Computed values

- PbSiAsSb in R3m, No. 160: MS2 calculated smallest direct gap 1.152 eV
- CdHgZn2P2Br2 in Pmm2: DFT (PBEsol) lattice constant a 4.081 Å, lattice constant b 8.714 Å, lattice constant c 5.809 Å, density 5.349 g/cm³, mean distance to the nearest neighbour 2.430 Å, mean distance from Br to its 2 nearest neighbours 2.678 Å
- TiGaAl in I4̄m2, No. 119, Sn_Al center (next to 8 Al and 4 Ti), substitution level 1/8: MACE-MPA-0 (machine-learned potential) substitution energy 1.0 eV
- Mg3Al2O6 in R3m, N substituting for O (site 1 of 6), 16.7% N: PBE+D3(BJ) net spin moment of the cell 1 μB, largest spin moment on one atom 1.010 μB